Simulation summary

orthorhombic Nb2RaXe5F22 [Fmmm, No. 69] / r2SCAN / main component V_zz of the EFG tensor at Ra 14.4 ×10²¹ V/m² / asymmetry parameter η of the Ra EFG tensor 0.10 / main component V_zz of the EFG tensor at Nb 3.10 ×10²¹ V/m² / asymmetry parameter η of the Nb EFG tensor 0.01 / modulus of the niobium nuclear quadrupole coupling e²Qq/h 24.0 MHz / maximum niobium nuclear quadrupole resonance (NQR) frequency 3.99 MHz
triclinic Cs2SiOS2 [P-1, No. 2] / r2SCAN+rVV10 / main component V_zz of the EFG tensor at Si 3.66 ×10²¹ V/m² / asymmetry parameter η of the Si EFG tensor 0.23 / main component V_zz of the EFG tensor at O 6.55 ×10²¹ V/m² / asymmetry parameter η of the O EFG tensor 0.75 / modulus of the oxygen nuclear quadrupole coupling e²Qq/h 4.05 MHz / maximum oxygen nuclear quadrupole resonance (NQR) frequency 1.12 MHz
hexagonal CuCa6Sb2 [P-62m, No. 189] / r2SCAN+rVV10 / main component V_zz of the EFG tensor at Cu 4.33 ×10²¹ V/m² / asymmetry parameter η of the Cu EFG tensor 0.00 / modulus of the copper nuclear quadrupole coupling e²Qq/h 23.0 MHz / maximum copper nuclear quadrupole resonance (NQR) frequency 11.5 MHz / main component V_zz of the EFG tensor at Sb 0.01 ×10²¹ V/m²
BaGa2Te4 [I422] / r2SCAN+rVV10 / main component V_zz of the EFG tensor at Ba 2.74 ×10²¹ V/m² / asymmetry parameter η of the Ba EFG tensor 0.00 / modulus of the barium nuclear quadrupole coupling e²Qq/h 15.6 MHz / maximum barium nuclear quadrupole resonance (NQR) frequency 7.82 MHz / main component V_zz of the EFG tensor at Ga 0.86 ×10²¹ V/m² / asymmetry parameter η of the Ga EFG tensor 0.20
cubic Np3MgK4O12 [Im-3m, No. 229] / r2SCAN+U / main component V_zz of the EFG tensor at K -0.25 ×10²¹ V/m² / asymmetry parameter η of the K EFG tensor 0.00 / modulus of the potassium nuclear quadrupole coupling e²Qq/h 0.368 MHz / maximum potassium nuclear quadrupole resonance (NQR) frequency 0.184 MHz / main component V_zz of the EFG tensor at Mg 0.00 ×10²¹ V/m²
Y2AlGe2 [P4/mbm] / r2SCAN / main component V_zz of the EFG tensor at Ge -10.8 ×10²¹ V/m² / asymmetry parameter η of the Ge EFG tensor 0.40 / modulus of the germanium nuclear quadrupole coupling e²Qq/h 51.1 MHz / maximum germanium nuclear quadrupole resonance (NQR) frequency 8.40 MHz
LiTl2AgF8 [P-1] / r2SCAN / main component V_zz of the EFG tensor at Ag 5.76 ×10²¹ V/m² / asymmetry parameter η of the Ag EFG tensor 0.35
tetragonal Pt2BaO4 [I4_1/a, No. 88] / r2SCAN / main component V_zz of the EFG tensor at Ba 6.23 ×10²¹ V/m² / asymmetry parameter η of the Ba EFG tensor 0.00 / modulus of the barium nuclear quadrupole coupling e²Qq/h 35.6 MHz / maximum barium nuclear quadrupole resonance (NQR) frequency 17.8 MHz / main component V_zz of the EFG tensor at O 8.33 ×10²¹ V/m² / asymmetry parameter η of the O EFG tensor 0.27